DFT results

Bi2OS2 in P4/nmm, ultrathin sheet, 1 ML; PBE+D3(BJ); EA 4.06 eV
Sc4YN5 in Immm, neutral Y_Sc defect (site 1 of 2), 30-atom supercell; DFT (PBE); mean radial shift ⟨Δr⟩ of the defect's first neighbours (negative if inward) 0.068 angstrom; maximum host-atom displacement 0.073 angstrom
AgF2 in P21/c; PBE+D3(BJ); average interlayer spacing 3.026 angstrom
delafossite LaCuO2 in R-3m, (11-20) surface, 3.8 Å film; DFT (PBE); EA 1.73 eV
GaAl5P3As3 in P3m1; GFN1-xTB (tight binding); isotropic shear modulus μ (Hill approximation) 33.05 GPa; Young's modulus (Voigt–Reuss–Hill average) 85.20 GPa; stiffness matrix element C11 119.7 GPa; stiffness matrix element C12 45.01 GPa; stiffness matrix element C13 37.04 GPa; stiffness matrix element C33 128.1 GPa
TiHfSe4 in C2/m, ultrathin sheet, 2-layer-thick film; r²SCAN+D3(BJ); average nearest-neighbour interatomic distance 2.583 angstrom; geometric thickness (center to center of the outermost atoms) 9.264 angstrom; average interlayer spacing 6.138 angstrom
NbCrSe3S, ultrathin sheet; DFT (PBEsol); calculated VBM–CBM gap 0.00 eV
In4As3P in P-43m, Si_As defect, site fraction 1/12; DFT (PBE); calculated E_LUMO − E_HOMO 0.000 eV